Calculated properties

## Au3Zn13 (Amm2), neutral N interstitial, 32-atom cell, Zn-rich
DFT (LDA) results
remark: doubtful: it includes the strain energy of another functional's geometry
defect formation energy: -0.25 eV

## cubic Laves phase Mg2Th, neutral Th_Mg, 24-atom cell, Mg-rich growth conditions
DFT-HSE06 results
remark: doubtful: it includes the strain energy of another functional's geometry
defect formation energy: 0.68 eV